Computed values

| Crystal | Space group | Theory | Result | observed |
|---|---|---|---|---|
| Cu3VS4 | No. 215 | HSE06 | calculated Eg (direct) 2.38 eV; crystallographic density Dx 3.78 g/cm3; energy above the convex hull of competing phases -101 meV atom⁻¹ | density = 3.94 g/cm³ (sulvanite, calculated from cell, X-ray) |
| Li7TaO6 | No. 146 | r2SCAN | calculated Eg (direct) 5.22 eV | - |